DFT results

crystal; space group; case; theory; remark; result
Co3Cu2; R-3m; -; MACE-MPA-0 (machine-learned potential); -; "shear modulus (VRH average) 83.84 GPa; isotropic Young's modulus in the Voigt–Reuss–Hill (VRH) scheme 217.2 GPa; stiffness matrix element C11 328.7 GPa; stiffness matrix element C12 138.7 GPa; stiffness matrix element C13 86.38 GPa; stiffness matrix element C33 315.8 GPa"
TiNbNi; Ima2; (010)-oriented surface, 12.1 Å film; optB86b-vdW; doubtful: it includes the strain energy of another functional's geometry; surface energy σ 2.54 J m-2
TaWMo2Ru2Pt2; Cmmm; -; HISS; -; calculated Eg 0.00 eV
Ba₄Ru₄AsP₃F₄; I4mm; -; r2SCAN; -; formation energy from the elements -2.21 eV per atom
HfTa₄C₂N₂; C2/m; -; PET-OMAD-S (machine-learned potential); -; "transverse wave speed cT in a polycrystalline solid 3.007 km/s; Debye characteristic temperature from elastic data 437.0 K"
Ag2Zn4AlGaO8; Amm2; -; r2SCAN; -; me* 0.22 m_0
Mn₂Zr₂CGe₂; I4/mmm; (100)-oriented surface, 7.6 Å film; r2SCAN; -; surface energy σ 1.80 J m-2
MgSc₂Mn; P4/mmm; neutral Sc-on-Mg antisite defect, 32-atom cell; PBEsol+DMFT; -; "largest paramagnetic-state d-shell local moment at long times 1.273 μB; largest unscreened (instantaneous) d-shell local moment 2.266 μB"
NbTi₂SnS₈; C2; nanosheet, 2 layers; rVV10; -; work function Φ 5.88 eV
SrTiN₂; -; (100)-oriented slab, about 10 Å thick, with Hf for the outermost Ti; HISS+SOC; -; calculated Eg 2.50 eV
Ca₂MgRuO₆; C2/m; -; HSE06; -; "electronic density of states near the Fermi level (within about 0.4 eV) 0.040 states/eV per atom; DOS spin polarization near EF 94.64 %; highest spin moment of any atom 1.228 μB"
Sc₄Hf₄Co₃IrCu₄; P4̄3m; -; PBEsol; -; formation energy from the elements -0.37 eV per atom
RuRhNiAl₃; P4mm; Ge replacing Al (next to 6 Al, 4 Ni and 4 Ru), 1 in 12; r²SCAN+rVV10; -; electronic density of states near the Fermi level (within about 0.4 eV) 0.282 states/eV per atom
InAl₅As₆; R3; neutral vacancy on the As sublattice (site 4 of 4), 24-atom cell, from the pure elements; PBEsol; doubtful; formation energy 3.31 eV
Mg₄Cd₆Se₃STe₆; C2; -; r2SCAN; -; formation energy from the elements -0.83 eV per atom
Rb₂Cd₅As₄; Cmcm; In replacing Cd (site 3 of 3), 1 in 20; r2SCAN; -; "length of lattice vector a 12.53 Å; b lattice parameter 7.690 Å; lattice parameter c 12.57 Å; average distance from the impurity site to the 4 nearest atoms 2.729 Å; lattice volume change on a per-atom basis 0.870 %"
UPd₂Ge₂; I4/mmm; (100)-oriented surface, 6.1 Å film; LDA; "not the ground state; doubtful: the result may have an error that comes from the set-up or the analysis"; highest spin moment of any atom 2.428 μB
TiNbMo₄; Cmmm; (010)-oriented surface, 14.3 Å film; LDA; doubtful: it includes the strain energy of another functional's geometry; surface energy σ 4.16 J m-2
ZnInGa; C2/m; (001)-oriented surface, 17.9 Å film; r2SCAN; -; work function Φ 4.16 eV
CaLaPtSi; Pm; -; AM05; -; electronic density of states near the Fermi level (within about 0.4 eV) 0.716 states/eV per atom
CuGaOS; P2₁/c; (110)-oriented surface, 8.9 Å film; optB86b-vdW; doubtful: it includes the strain energy of another functional's geometry; surface energy σ 0.46 J m-2
KTlCdSnTe₄; I222; (001)-oriented surface, 12.7 Å film; PBEsol; -; conduction band minimum below the vacuum level 4.31 eV
Pd5Ag2; C2/c; -; PBEsol; without LO-TO splitting; highest phonon wavenumber at q = 0 (without LO–TO splitting) 214 cm-1
MgLaSn; P6₃/mmc; -; PBEsol; -; electronic density of states near the Fermi level (within about 0.4 eV) 0.540 states/eV per atom
Ca₃Nb₃Ir₆AlZn₂; F222; -; LDA; doubtful: it includes the strain energy of another functional's geometry; mixing energy relative to CaNbIr₂Al and CaNbIr₂Zn in the I4̄m2 structure -4.967 meV/atom
vysotskite (palladium sulfide); -; Na replacing Pd (site 1 of 3), 12.5% Na; SCAN0; doubtful: the moment doesn't fit the electron count, so bands are partly filled on this k-mesh; "calculated energy gap between occupied and unoccupied states 0.000 eV; net spin magnetic moment per cell 0.740 μB; highest spin moment of any atom 0.139 μB"
Sr3Pt7Au2; C2/m; Ag substituting for Au, 1 in 6; HSE06; -; electronic density of states near the Fermi level (within about 0.4 eV) 0.401 states/eV per atom
TiRhPtZn; I4̄m2; Mn replacing Rh, 20% Mn; r2SCAN; -; "length of lattice vector a 4.018 Å; lattice parameter c 7.115 Å; average distance from the impurity site to the 12 nearest atoms 2.755 Å; lattice volume change on a per-atom basis 0.601 %"
Fe₅Pt₄Pd; P4/mmm; (110)-oriented surface, 7.6 Å film; HSE03; doubtful: it includes the strain energy of another functional's geometry; surface energy σ 1.93 J m-2
InBPSb; P3m1; -; PET-OMAD-S (machine-learned potential); -; "stiffness matrix element C44 31.40 GPa; Hill-averaged Poisson ratio 0.259; aggregate compressional wave velocity VP 4.914 km/s; transverse wave speed cT in a polycrystalline solid 2.805 km/s; Debye characteristic temperature from elastic data 334.2 K"
Hf₄C₂AsTe; P6̄m2; (112̄0)-oriented surface, 6.9 Å film; r2SCAN; -; surface energy σ 1.94 J m-2
Ag₃SeF₂; Immm; (010)-oriented surface, 10.3 Å film; r2SCAN; -; "average nearest-neighbor distance ⟨dNN⟩ 2.420 Å; slab thickness between the outermost nuclei 8.595 Å; separation of the closest pair of atoms 2.280 Å"